{"compound": "tetragonal InScSe₂", "space_group": "P4/mmm, #123", "method": "optPBE-vdW", "frequency of the lowest Γ-point optical mode (negative values denote imaginary frequencies) [cm-1]": 51.46}
{"compound": "tetragonal Al₅As₄Bi", "space_group": "I4̄, #82", "method": "GGA-PBEsol", "frequency of the lowest Γ-point optical mode (negative values denote imaginary frequencies) [cm-1]": 76.86}